Computed values

GaInAs<sub>2</sub>, lattice Ga atom given an initial recoil energy, ZB with CuAu ordering, 4 As nearest neighbours, 144-atom cell, 0 K, PKA direction ~3° off [-1-1-1], 68° off the nearest-neighbour bond, straight-line miss distance 2.2 Å at the In atom 3.5 Å ahead, single run at 7.57 eV | r2SCAN molecular dynamics | potential energy relative to the perfect crystal at 5.19 fs: 0.18 eV | potential energy relative to the perfect crystal at 7.67 fs: 0.35 eV | potential energy relative to the perfect crystal at 12.74 fs: 0.75 eV | potential energy relative to the perfect crystal at 17.97 fs: 1.15 eV | potential energy relative to the perfect crystal at 26.13 fs: 1.73 eV | potential energy relative to the perfect crystal at 40.87 fs: 2.85 eV
hexagonal GaN (P6<sub>3</sub>mc), lattice N atom given an initial recoil energy, WZ, PKA coordinated by 4 Ga, 192 atoms, 0 K, [0.19 0.81 -1 0.17] recoil, 14° to a PKA→bonded neighbor vector, impact parameter b = 0.5 Å for Ga 1.9 Å downrange, single run, E<sub>PKA</sub> = 20.6 eV | RPBE on r2SCAN geometries (remark: not checked against measurements) | excess potential energy ΔE<sub>pot</sub> over the pristine lattice at the trajectory's highest-energy snapshot: 16.54 eV